A (10-10) film of PtTe (about 7 Å thick, with Se for the outermost Te) was studied in PBE, where its density of states within about 0.2 eV of the Fermi energy equals 0.651 states/eV per atom.

Within PBE, a (0001)-oriented slab of Fe$_3$Co$_2$ (around 8 Å thick, {111} surface in the parent cubic setting, substitutional Ni on the outermost Co sites) is found to have a density of states within about 0.2 eV of the Fermi energy of 0.878 states/eV per atom, a spin polarization ratio near the Fermi energy of -64.18 % and a largest local spin magnetic moment μ$_{spin}$ of 2.773 Bohr magnetons.

Within r2SCAN, a (11-20)-oriented surface of CSi$_3$ (R3m, rhombohedral) (film thickness 8.5 Å) is found to have a density of states within about 0.2 eV of the Fermi energy of 0.213 states/eV per atom.

Within PBE, a (11-20)-oriented surface of TaNbCP (P-6m2, hexagonal) (film thickness 4.0 Å) (remark: doubtful: the cells may differ in a second way, such as a distortion that only some of them made, so their differences needn't come from the stated change) is found to have a density of states within about 0.2 eV of the Fermi energy of 0.619 states/eV per atom.

Within r2SCAN, a (100)-oriented surface of Sr$_2$Pt$_2$Cd (Immm, orthorhombic) (film thickness 4.5 Å) is found to have a density of states within about 0.2 eV of the Fermi energy of 0.332 states/eV per atom.

A (100)-oriented surface of PtNiSi$_2$ (Pmn2$_1$, orthorhombic) (film thickness 7.0 Å) was studied in PBEsol, where its density of states within about 0.2 eV of the Fermi energy equals 0.426 states/eV per atom.

A (110)-oriented surface of Fe (Fm-3m, cubic) (film thickness 10.8 Å) was studied in r²SCAN+rVV10 (remark: doubtful), where its density of states within about 0.2 eV of the Fermi energy equals 1.673 states/eV per atom.

The (10-10) surface of TiSi (P63/mmc) (11.8 Å film) was studied in PBEsol, where its density of states within about 0.2 eV of the Fermi energy equals 0.588 states/eV per atom.